Simulation summary

Q: What does r2SCAN+rVV10//rev-vdW-DF2 give for CH3 on the (211) surface of rhodium precovered with 9.4 CO species per nm² (in-plane cell area 1.07 nm²) (remark: the same calculation in rev-vdW-DF2 missed its lab check on clean surfaces; the layer rearranges into a higher form than its reference, and a lower one may exist; the slab's lower magnetic state isn't used)?
A: The adsorption energy (negative if bound) is -1.59 eV and the change in adsorption energy from the clean surface (positive if weaker) is 0.81 eV.